Simulation summary

Compound  Symmetry  System  Method  Remark  Result
B7As3Sb4  R3  -  GLLB-SC  -  hole effective mass (harmonic mean over directions) 0.226 m_0
RbAgC2  P42/mmc  -  rMGGAC  -  hole effective mass (harmonic mean over directions) 2.514 m_0
Ba3MgTa2O9  P-3m1  -  TASK  doubtful  hole effective mass (harmonic mean over directions) 1.351 m_0
In2Al5P3As4  R3m  at 4 GPa  SCAN  -  hole effective mass (harmonic mean over directions) 0.283 m_0
SnSeO  P31  +1% (0001) biaxial strain  DFT-LDA  -  hole effective mass (harmonic mean over directions) 1.269 m_0
HgN3  P21/c  at 0.5 GPa  r²SCAN+D3(BJ)  -  hole effective mass (harmonic mean over directions) 0.732 m_0
MgMnMo2O8  P2  +1% (010) biaxial strain  r2SCAN meta-GGA  -  hole effective mass (harmonic mean over directions) 1.509 m_0; maximum spin magnetic moment on a single atom 4.375 μB; energy relative to the unstrained structure 1.630 meV per atom; mean in-plane stress σ∥ (positive = tensile) 2.551 GPa
C6Cl2N4S2  P21/c  at 6 GPa  r²SCAN+D3(BJ)-ATM  -  hole effective mass (harmonic mean over directions) 2.320 m_0
CClN  P4/nmm  -  r²SCAN+D3(BJ)  doubtful  hole effective mass (harmonic mean over directions) 4.522 m_0
InAl6P7  R3m  +1% [11-20] uniaxial strain  GGA-PBEsol  -  hole effective mass (harmonic mean over directions) 0.396 m_0; energy relative to the unstrained structure 0.743 meV per atom; uniaxial stress (+ tensile, − compressive) 1.140 GPa
BaTiO3  P3m1  -  LAK  -  hole effective mass (harmonic mean over directions) 3.378 m_0
ordered PbS0.4Se0.2Te0.4  I4mm  +2.4% (110) biaxial strain, out-of-plane dimension fixed  LAK  doubtful  hole effective mass (harmonic mean over directions) 0.420 m_0
Ca2SbI  P3m1  -  SCAN  doubtful  hole effective mass (harmonic mean over directions) 0.840 m_0
wolframite-type ScTaO4  -  +2.4% strain along the [010] axis, no transverse cell relaxation  r2SCAN meta-GGA  doubtful  hole effective mass (harmonic mean over directions) 3.611 m_0
AlCl3  P21/c  at 8 GPa  GLLB-SC  -  hole effective mass (harmonic mean over directions) 1.339 m_0
PbH4  C2/c  at 2 GPa  r²SCAN-L  doubtful  hole effective mass (harmonic mean over directions) 0.979 m_0